Task: estimate the r2SCAN on r2SCAN+rVV10 geometries result for a surface Hf atom (bonded to 6 O, and to F of the adsorbate; 1.0 Å below the adsorbate-free surface's top heavy atom; one of 2 alike) beside the adsorbed product of the step MoF6 → MoF5* + F* on clean monoclinic HfO2(-111) slab (coverage 0.76 per nm²) (remark: the product may have lower forms).
Answer: Bader effective charge of hafnium in the ground state 2.67 e, atoms-in-molecules (AIM) charge on Hf with the core vacancy present and its charge counted 2.81 e and initial-state ΔBE(Hf 4f7/2) range across like atoms (max − min) 0.06 eV

Task: estimate the rev-vdW-DF2 result for CH3C(NH)NH2 adsorbed on CoAl(110) exposing both Al and Co atoms.
Answer: minimum adsorbate–surface C–Co distance 2.04 Å, minimum adsorbate–surface N–Al distance 1.99 Å, minimum adsorbate–surface N–Co distance 1.99 Å, internal C-C bond length of the adsorbate 1.51 Å and longest C–N bond in the adsorbed species 1.48 Å